{"formula": "ScTi5N6", "sg": "C2/m", "case": "C substituting for N (site 2 of 2), 1 in 24", "xc": "GGA-PBEsol", "DOS within ~0.4 eV of EF [states/eV per atom]": 0.367}
{"formula": "tetragonal Sn₄Co", "sg": "I4₁/acd", "xc": "r²SCAN", "DOS within ~0.4 eV of EF [states/eV per atom]": 0.429}
{"formula": "NiCu3", "sg": "I4/mmm", "case": "Co substituting for Ni, 1 in 8", "xc": "r²SCAN", "DOS within ~0.4 eV of EF [states/eV per atom]": 0.532, "spin polarization near EF [%]": -3.88, "highest spin moment of any atom [μB]": 1.885}
{"formula": "monoclinic Hf₆O", "sg": "C2/m", "case": "N_O defect, site fraction 1/4", "xc": "r²SCAN", "DOS within ~0.4 eV of EF [states/eV per atom]": 0.590}
{"formula": "rhombohedral MnSc₃S₆", "sg": "R3", "case": "Ti_Sc defect (site 1 of 3), site fraction 1/9", "xc": "r2SCAN+rVV10", "DOS within ~0.4 eV of EF [states/eV per atom]": 0.225, "spin polarization near EF [%]": 98.36, "total magnetic moment per cell [μB]": 13, "highest spin moment of any atom [μB]": 4.288}
{"formula": "tetragonal Ru₂BaBP", "sg": "I4mm", "case": "V_Ba⁰ defect, 25 atoms per supercell", "xc": "HSE", "remark": "doubtful: the average over energy may be far from the value at the Fermi level itself, and can even change the other way", "DOS within ~0.4 eV of EF [states/eV per atom]": 0.256}
{"formula": "trigonal Ag₃FeC₆N₆", "sg": "P3̄1m", "case": "P_C defect, site fraction 1/12", "xc": "GGA-PBEsol", "DOS within ~0.4 eV of EF [states/eV per atom]": 0.307, "spin polarization near EF [%]": -32.83, "total magnetic moment per cell [μB]": 0.995, "highest spin moment of any atom [μB]": 0.641}
{"formula": "monoclinic TaHf₂TiSe₈", "sg": "P2/m", "xc": "r2SCAN+D3(BJ)+SOC", "DOS within ~0.4 eV of EF [states/eV per atom]": 0.335}
{"formula": "hexagonal Al₃CrLa₂", "sg": "P6₃/mmc", "xc": "WC", "DOS within ~0.4 eV of EF [states/eV per atom]": 0.739, "spin polarization near EF [%]": 2.39, "highest spin moment of any atom [μB]": 3.596}
{"formula": "tetragonal GaPtLaN", "sg": "P4/nmm", "case": "Ga_Pt⁰ defect, 32 atoms per supercell", "xc": "TPSS", "DOS within ~0.4 eV of EF [states/eV per atom]": 0.338}
{"formula": "MgPd2Ga", "sg": "Fm-3m", "case": "neutral Ga-on-Mg antisite, 32-atom cell", "xc": "DFT-LDA", "DOS within ~0.4 eV of EF [states/eV per atom]": 0.389}
{"formula": "hexagonal niobium digermanide (NbGe₂)", "sg": "P6₄22", "case": "Ge_Nb⁰ defect, 27 atoms per supercell", "xc": "DFT-LDA", "DOS within ~0.4 eV of EF [states/eV per atom]": 0.374}
{"formula": "Zr2Ti5N7", "sg": "R-3m", "xc": "HISS", "DOS within ~0.4 eV of EF [states/eV per atom]": 0.303}
{"formula": "monoclinic TiZr₆C₇", "sg": "C2/m", "case": "Hf_Zr defect (site 1 of 3), site fraction 1/18", "xc": "HSE", "DOS within ~0.4 eV of EF [states/eV per atom]": 0.112}
{"formula": "rhombohedral GaRu₄Zr₃", "sg": "R3̄m", "case": "Si_Ga defect, site fraction 1/4", "xc": "r2SCAN-L", "DOS within ~0.4 eV of EF [states/eV per atom]": 0.365}
{"formula": "tetragonal Cr₄Mo₅", "sg": "I4/mmm", "xc": "r²SCAN", "DOS within ~0.4 eV of EF [states/eV per atom]": 0.691}